First-principles data

Crystal & Symmetry & Case & Method & Remark & Result \\
\hline
Ge5 Si7 & P$\bar{4}$m2, no. 115 & neutral germanium-on-silicon antisite defect ($\mathrm{Ge_{Si}}$) (site 2 of 4), supercell of 48 atoms, under germanium-rich conditions & DFT-LDA & doubtful: it includes the strain energy of another functional's geometry & ΔE$_{f}$ 0.0 eV \\
Au3 Hf2 Rh1 (110) & P4mm, no. 99 & 7.4 Å thick layer & TM & doubtful: it includes the strain energy of another functional's geometry & E$_{surf}$ 1.8 J/m^2 \\
HfS2Cl2 & C2/m & - & SevenNet-0 (machine-learned potential) & doubtful: it includes the strain energy of another functional's geometry & formation energy from the elements -1.4 eV atom⁻¹ \\
Pt3 S4 Te2 (110) & C2/m, no. 12 & 11.3 Å thick layer & r2SCAN meta-GGA & - & electron work function 5.1 eV \\
Hf2NbVN4 & P3m1 & C substituting for N (next to 3 Nb and 3 V), 1 in 16 & r2SCAN meta-GGA & - & unit-cell edge length a 3.022 Å; cell parameter along the c axis 10.75 Å; mean dopant-site bond length (CN = 6) 2.175 Å; relative change in volume per atom 0.220 % \\
CaZnS2 & Pmmn & - & optB88-vdW+U & - & electron band mass 0.49 m_e \\
Au1 Sn1 (100) & Pnma, no. 62 & 8.7 Å thick layer & HSE06 hybrid DFT & doubtful & electron work function 4.3 eV \\
Na1 P2 S6 Y1 & P$\bar{1}$, no. 2 & neutral vacant sulfur site ($\mathrm{Vac_{S}}$) (site 2 of 6), vs. pure elements, 40 atoms/cell & DFT-LDA & doubtful: it includes the strain energy of another functional's geometry & ΔE$_{f}$ 1.5 eV \\
Ag5 Y1 & F$\bar{4}$3m, no. 216 & silver-site indium ($\mathrm{In_{Ag}}$) (6-fold site), 1 in every 20 substituted & r2SCAN meta-GGA & - & substitution energy E$_{sub}$ -0.4 eV \\
Bi1 Cs1 Na2 & P$\bar{3}$m1, no. 164 & - & r2SCAN+SOC & doubtful: it includes the strain energy of another functional's geometry & formation energy from the elements -0.5 eV atom⁻¹ \\
Al5 Ga2 Sb7 & R3m, no. 160 & neutral vacant antimony site ($\mathrm{Vac_{Sb}}$) (site 7 of 7), vs. pure elements, 42 atoms/cell & r2SCAN meta-GGA & - & ΔE$_{f}$ 4.0 eV \\
ordered Mg$_{0.2}$Zn$_{0.8}$Se (100) & I$\bar{4}$, no. 82 & 18.0 Å thick layer & HSE06 hybrid DFT & - & E$_{surf}$ 0.7 J/m^2 \\
Co1 Fe12 Ge3 & Pm$\bar{3}$m, no. 221 & neutral cobalt-on-germanium antisite defect ($\mathrm{Co_{Ge}}$), cell size N$_{atoms}$ = 32 & GGA-PBEsol & - & average outward relaxation of the first-neighbor shell around the defect -0.031 Å; largest displacement of a host atom 0.056 Å \\
Au1 Sn2 Zr6 & P31m, no. 157 & - & r2SCAN+D3(BJ)+SOC & - & D(E) averaged from about 0.4 eV below to about 0.4 eV above E$_{F}$ 0.889 states/eV per atom \\
Co1 Hf4 Ir4 Ni3 Zr4 & P$\bar{4}$3m, no. 215 & - & HSE06 hybrid DFT & - & calculated band-gap energy 0.0 eV \\
Au3 Cu1 Sn4 & P$\bar{3}$m1, no. 164 & neutral vacant gold site ($\mathrm{Vac_{Au}}$) (site 2 of 4), vs. pure elements, 48 atoms/cell & HSE06 hybrid DFT & doubtful: it includes the strain energy of another functional's geometry & ΔE$_{f}$ 0.5 eV \\
Sc2Sb2Se3Te3 & Cm & sheet, 1 layer & vdW-DF3-opt1 & doubtful: it includes the strain energy of another functional's geometry & formation energy from the elements -0.7 eV atom⁻¹ \\
AgCu4Sn & F-43m & Cd substituting for Sn, 1 in 4 & GGA-PBEsol & - & D(E) averaged from about 0.4 eV below to about 0.4 eV above E$_{F}$ 0.362 states/eV per atom \\
Cu1 V3 & Pm$\bar{3}$n, no. 223 & vanadium-site chromium ($\mathrm{Cr_{V}}$), 1 in every 24 substituted & r2SCAN meta-GGA & doubtful & D(E) averaged from about 0.4 eV below to about 0.4 eV above E$_{F}$ 1.029 states/eV per atom; spin polarisation of the electronic states near the Fermi level -2.78 %; net spin magnetisation per cell 0.351 Bohr magnetons; maximum local spin moment 2.305 Bohr magnetons \\
Al6 Pd1 Sr2 Zn1 & R$\bar{3}$, no. 148 & aluminum-site indium ($\mathrm{In_{Al}}$), 1 in every 24 substituted & r2SCAN+SOC & doubtful: it includes the strain energy of another functional's geometry & substitution energy E$_{sub}$ 0.2 eV \\
Er1 Ga1 & Cmcm, no. 63 & - & SCAN+rVV10 & - & magnetic moment per atom 1.7 μB/atom \\
Al1 Ta1 V1 & Imma, no. 74 & neutral vanadium-on-tantalum antisite defect, cell size N$_{atoms}$ = 36 & HSE06 hybrid DFT & - & D(E) averaged from about 0.4 eV below to about 0.4 eV above E$_{F}$ 0.573 states/eV per atom \\
Ba1 Pt1 Sr1 (11$\bar{2}$0) & P3m1, no. 156 & 4.4 Å thick layer & r2SCAN+D3(BJ) & doubtful: the gap is so narrow that the bands may be crossed or inverted & calculated smallest valence-to-conduction band gap at the same k-point 0.286 eV \\
Rh1 Ta1 & P4/nmm, no. 129 & neutral oxygen interstitial ($\mathrm{O_{i}}$), supercell of 32 atoms, under rhodium-rich conditions & MACE-MPA-0 (machine-learned potential) & - & ΔE$_{f}$ -1.8 eV \\
Cd4HgO5 & I4/m & (001) surface, 4.7 Å film & PBEsol+D3(BJ) & - & calculated band-gap energy 0.0 eV \\
Cl5 In1 La4 & P$\bar{1}$, no. 2 & chlorine-site selenium ($\mathrm{Se_{Cl}}$) (site 2 of 3), 1 in every 20 substituted & HISS & - & D(E) averaged from about 0.4 eV below to about 0.4 eV above E$_{F}$ 0.299 states/eV per atom \\
N1 Zr3 & R$\bar{3}$c, no. 167 & - & GGA-PBEsol & without LO-TO splitting & ω$_{max}$(Γ) 517 1/cm \\
Al1 Ga1 O4 Zn1 & Imma, no. 74 & - & MACE-MPA-0 (machine-learned potential) & - & volume per atom 10 Å³/atom \\
Li2 O3 Zr1 (010) & Cmmm, no. 65 & 9.5 Å thick layer & HSE06 hybrid DFT & - & electron affinity (EA) 1.7 eV \\
Cl6 Hf1 Li2 & R$\bar{3}$, no. 148 & - & HSE06+D3 & - & unit-cell edge length a 6.316 Å; cell parameter along the c axis 18.00 Å; ρ 3.246 g/cm³; average distance from each atom to its closest neighbor 2.469 Å; average layer-to-layer distance 5.999 Å \\
Fe2 Ni7 & P$\bar{3}$1m, no. 162 & - & HSEsol & doubtful: the cells may be in different spin or electronic states, so their differences needn't come from the stated change & D(E) averaged from about 0.4 eV below to about 0.4 eV above E$_{F}$ 0.371 states/eV per atom; spin polarisation of the electronic states near the Fermi level -50.03 %; maximum local spin moment 3.277 Bohr magnetons \\
ordered WGe$_{0.5}$Si$_{1.5}$ & P2$_{1}$/m, no. 11 & - & PET-OMAD-S (machine-learned potential) & - & volume per atom 14 Å³/atom \\